First-principles data

* reaction TaH3Cp2* → TaH2Cp2* + H* on Si-terminated TaSi2(10-12): optB88-vdW//rev-vdW-DF2 (remark: the same calculation in rev-vdW-DF2 missed its lab check; it probably has a faster way to split) ETS − EIS, with the adsorbed reactant as initial state 0.25 eV, apparent activation barrier, referenced to the gas-phase reactant -1.17 eV
* rutile TiO2 with 1 La for Ti and 1 interstitial H in 16 formula units, lowest arrangement found, stress-free, space group P1, the ideal rutile cell's axes a ≤ b: LDA (remark: not checked against measurements; the rutile cell is partly reconstructed; the rutile cell can't hold a distortion that may lower it; undoped rutile TiO2 comes out much too soft; includes local shifts around the defects) average polar displacement of Ti along a 0.004 Å, average polar displacement of Ti along b 0.024 Å, polar displacement parallel to c averaged over titanium sites 0.028 Å